Computed values

## ZrTiFe2Ir2Al2 (space group P-4m2), Pt substituting for Fe, 1 in 8
r²SCAN results
lattice constant a: 4.300 Å
lattice constant c: 6.151 Å
mean distance from the doped site to its 14 nearest neighbours: 2.850 Å
change in volume per atom: 1.834 %